DFT results

CdZn3Sn4N8 (C2)
functional: r2SCAN+rVV10
ρ: 6.71 g/cm^3
energy above the lowest-energy combination of other phases: 43 meV/atom
cohesive energy (E_coh): 3.72 eV/atom

ordered BeSe₀.₇₅S₀.₂₅ (No. 186), arsenic-on-selenium substitution (AsSe)
functional: r2SCAN, against HSE06's band edges
deepest defect transition level, from the nearer of the VBM and CBM: 1.24 eV
acceptor ionization energy ΔE_A from the valence band edge: 1.24 eV
classical carrier capture barrier ΔE_b: 3.00 eV
acceptor PL peak energy: 2.25 eV

Pt-Cu compound Pt₅Cu (No. 65)
functional: r2SCAN
calculated E_gap: 0.00 eV

MgAlGe (magnesium aluminum germanide) (No. 62)
functional: r2SCAN
ρ: 3.74 g/cm^3
energy above the lowest-energy combination of other phases: 111 meV/atom
cohesive energy (E_coh): 3.14 eV/atom
D(E_F): 0.24 per eV per atom

MnTi₂O₄ (manganese titanium oxide) (No. 58), (021) slab
functional: r2SCAN
γ_surf: 1.28 J/m²

NiPtO₃ (nickel platinum oxide) (No. 148)
functional: r2SCAN+U
net magnetic moment μ: 0.00 Bohr magnetons per atom

BaSe₂ (barium selenide) (No. 205), (100) slab
functional: r2SCAN+rVV10
γ_surf: 0.36 J/m²

Na₃Ru₄O₁₂ (sodium ruthenium oxide) (No. 1)
functional: r2SCAN
volume per atom: 13.0 A^3/atom

ScAsO4 (P21/c)
functional: r2SCAN+rVV10
effective mass of electrons: 0.57 m_e

Cu2ReCl6 (R-3), (0001) surface, slab: large
functional: the study of adsorption in HSE06 (starting from r2SCAN+rVV10's structures)
CO adsorption energy (HSE06): -0.53 eV

Mn₅Si₃B (No. 36)
functional: r2SCAN
formation energy per atom: -0.20 eV/atom

Mg₄Pd₃Sb₄ (magnesium palladium antimonide) (No. 215), (110) slab
functional: r2SCAN
r2SCAN molecular adsorption energy of H₂: -0.08 eV

Sr₄Al₆WO₁₆ (strontium aluminum tungsten oxide) (No. 217)
functional: r2SCAN
ε_∞ (r2SCAN): 2.61

Hf₁₀Pt₃B₁₇ (hafnium platinum boride) (No. 63), element: Pt
functional: r2SCAN
γ (most stable face and termination): 1.72 J/m²
work function of the most stable termination of the lowest-energy surface: 4.91 eV
top-view Pt coverage of the most stable facet: 73 %

Ti₁₂O₂₃(O₂) (No. 12)
functional: r2SCAN
ρ: 3.77 g/cm^3
energy above the lowest-energy combination of other phases: 37 meV/atom
cohesive energy (E_coh): 6.64 eV/atom

ordered Hg₀.₅Cd₀.₅F₂ (No. 123)
functional: a fit to the RPA's screening (on r2SCAN's bands)
range-separation parameter μ: 1.45 Å⁻¹

AlVO₄ (aluminum vanadium oxide) (No. 2)
functional: r2SCAN
net magnetic moment μ: 0.00 Bohr magnetons per atom

Cu₂W₄O₁₃ (copper tungsten oxide) (No. 9)
functional: r2SCAN
formation energy per atom: -1.97 eV/atom

Sr-Ni-Zn compound SrNi₂Zn₃ (No. 129)
functional: r2SCAN+rVV10
calculated E_gap: 0.00 eV

HgBeF₄ (mercury beryllium fluoride) (No. 40)
functional: r2SCAN
formation energy per atom: -2.54 eV/atom

Tl₂YSb₄O₁₂Cl (No. 8)
functional: HSE06
calculated direct band gap: 1.28 eV

W-Ni-Pd compound WNiPd (No. 59), (010) slab, no spin
functional: r2SCAN
work function Φ: 5.11 eV

WTeS (Pnnm)
functional: r2SCAN+rVV10
calculated E_gap: 0.81 eV

SrTiN₂ (strontium titanium nitride) (No. 129), (001) slab
functional: r2SCAN
ionization energy: 2.64 eV